DFT results

crystal; case; functional; remark; solute binding energy relative to a substitutional site in bulk Ru, negative if bound [eV]
hcp-Ru STGB (20-21)[1-210] with In solute; Ru substitutional site, 1.3 Å off the boundary plane, 1 solute/0.72 nm²; r2SCAN; this method missed its lab check; -0.54